Simulation summary

compound  space group  case  theory  remark  substitutional energy [eV]
Ba2GaNbO6  #123  substitutional N impurity at the O site (NO) (next to 1 Ga and 1 Nb), 1 in 24  PBEsol  -  5.2
In2BNP2  #156  substitutional Ge impurity at the B site (GeB), 1 in 4  PET-OMat-S (machine-learned potential)  -  0.0
1T-HfTe2  P-3m1  Cd substituting for Hf, 1 in 9  HSE06+D3(BJ)  -  3.3
ZrPd3Ge2  #26  substitutional Bi impurity at the Ge site (BiGe) (next to 8 Pd and 1 Zr), 1 in 8  HSE06  -  0.7
ScTe  #194  substitutional Ta impurity at the Sc site (TaSc), 1 in 16  r2SCAN+SOC  doubtful: it includes the strain energy of another functional's geometry  3.5
BaCuSeF  #129  substitutional Cl impurity at the F site (ClF), 1 in 8  r²SCAN  -  3.0
Cu2GeS3  #44  substitutional Mn impurity at the Ge site (MnGe), 1 in 5  PBEsol  -  -0.3
SrLu2O4  I41/amd  Cl substituting for O, 1 in 16  PBEsol  -  3.8